We ran SevenNet-l3i5 (machine-learned potential) on the point defect N_{C} (site 1 of 6) in SnSi₅C₆ in P3m1 (1 out of 18) and found that its energy of substitution is -0.87 eV. When ZrHf₅N₆ in P6̄m2 is calculated with PET-OMAD-S (machine-learned potential), the stiffness matrix element C44 is 139.3 GPa and the VRH Poisson's ratio is 0.243. We ran r2SCAN+SOC on fluorite-type cobalt disilicide in Fm3̄m and found that its electronic density of states near the Fermi level (within about 0.4 eV) is 0.331 states/eV per atom. We ran PBE+rVV10L on a 2D sheet of MoWS₃Se in Pm (1L) (remark: doubtful) and found that its electron affinity is 4.18 eV. When the (100) face of PdCs₂I₆ in I4/mmm (9.2 Å thick) is calculated with r2SCAN, the VBM depth below vacuum is 6.12 eV. When a film, in (110) orientation, of AlPt (around 13 angstroms thick, outermost aluminum swapped out for germanium) is calculated with PBE+rVV10L, the calculated band-gap energy is 0.00 eV. When Pb₄Te₃Se in Pm3̄m is calculated with PET-MAD-S 1.6 (machine-learned potential), the atomic volume is 33.8 Å³/atom. When Y₄AsPSe₃ in P6̄m2 is calculated with LDA, the highest zone-center phonon frequency of the computed cell is 263.8 cm^-1. When the (100) surface of Ti2IrNiGe2 in Pmn21 (5.8 Å film) is calculated with PBE, the work function Φ is 4.49 eV. When the (100) surface of Hf2CSi in Pmn21 (6.4 Å film) is calculated with PET-OMat-S (machine-learned potential), the surface energy σ is 2.12 J/m2. We ran MACE-MPA-0+D3(BJ) (machine-learned potential) on ZrHf₃O₈ in P1 and found that its G_Hill is 106.3 GPa, its Young's modulus (Voigt–Reuss–Hill average) is 273.8 GPa, its highest zone-center phonon frequency of the computed cell is 706.2 cm^-1, its alloy formation enthalpy from the Pca21 parent compounds HfO₂ and ZrO₂ is 1.898 meV atom⁻¹, its VRH Poisson's ratio is 0.288 and its speed of sound (longitudinal, polycrystalline) is 6.189 km/s. We ran LDA on the (11-20) surface of InGaNSb in P3m1 (5.8 Å film) (remark: doubtful) and found that its electronic density of states near the Fermi level (within about 0.2 eV) is 0.080 states/eV per atom. When diamond cubic Si in Fd-3m is calculated with LDA, the highest zone-center phonon frequency of the computed cell is 520.3 cm^-1. When the point defect In_{Sb}⁰ (next to 1 Al and 3 In) in AlInSb₂ in P3m1 (36 atoms per supercell) is calculated with r2SCAN0, the largest single-site spin moment (m_max) is 0.253 Bohr magnetons. We ran HSE06 on a (001) film of RbBH4 (about 10 Å thick (on the ordered crystal's own axes), with Cl for the outermost H) and found that its electron affinity is 2.22 eV. We ran HSE06 on a sheet of Pt3Te2SSe3 (remark: doubtful) and found that its electron affinity is 3.84 eV. We ran PBE on a neutral Sb-on-Te antisite (next to 2 Bi and 1 Sb) in a sheet of Bi2InSbTe6 (20-atom cell) and found that its height difference Δz between the highest and lowest atoms is 8.123 Å, its avg. 1NN radial relaxation around the defect (+ outward, − inward) is -0.201 Å and its max. displacement of host atoms is 0.893 Å. We ran PBEsol on Ni₃Pd₂ in Immm and found that its lattice parameter a is 2.628 Å, its b lattice parameter is 3.511 Å, its c lattice constant is 13.28 Å, its density ρ is 10.54 g cm⁻³, its avg. NN distance rNN is 2.466 Å and its minimum interatomic distance is 2.381 Å. When the (112̄0) face of Sn₂IrCuIn₂ in R3̄m (4.5 Å thick) is calculated with PBE (remark: doubtful), the electronic density of states near the Fermi level (within about 0.2 eV) is 0.366 states/eV per atom. We ran SevenNet-l3i5 (machine-learned potential) on NiMgF₄ in Cmmm and found that its atomic volume is 11.5 Å³/atom. When Cd₈ZnMgSe₁₀ in Pm is calculated with LDA, the harmonic average of the effective mass of holes over crystal directions is 0.183 m0 and the alloy formation enthalpy from the Cm parent compounds MgCd₄Se₅ and ZnCd₄Se₅ is -1.632 meV atom⁻¹. When TiHfBr₅Cl₃ in P1 is calculated with PET-MAD-S 1.6+D3(BJ) (machine-learned potential), the ΔHf is -1.81 eV per atom. We ran PBE on the (100) face of ZnCu₂ in C2/m (11.8 Å thick) and found that its electronic density of states near the Fermi level (within about 0.2 eV) is 0.311 states/eV per atom. When the (001) face of rock salt strontium sulphide in Fm3̄m (14.9 Å thick) is calculated with HSE06@PBE, the electron affinity is 1.76 eV.